Within PBEsol+D3(BJ), Lu4Se3S (space group Pm-3m) (remark: doubtful: it includes the strain energy of another functional's geometry) is found to have an energy of mixing from LuS and LuSe in the Fm-3m structure of 21.25 meV/atom.